Calculated properties

| Compound | Theory | ΔE vs. initial structure [eV] |
|---|---|---|
| Si: silicon with 2 B added and 1 Si removed, structure f05052 | DFT (r2SCAN) | -0.51 |